{"formula": "short-circuited Ta(111)/wurtzite Al₀.₈₆Sc₀.₁₄N(0001)/Ta(111) capacitor", "case": "8 cation planes thick, ordered alloy with zigzag chains of the rarer cation, bcc Ta strained to fit the film, abrupt single-domain model, at the interface that the polarization points toward", "xc": "r²SCAN+rVV10", "remark": "not checked against measurements; an electrode reconstructed", "density of atomic contacts across the interface between film-side Sc and electrode-side Ta [per nm²]": 11.5, "min. contact length (film Sc to electrode Ta) [Å]": 3.42, "interatomic distance averaged over Sc(film)···Ta(electrode) contacts [Å]": 3.63}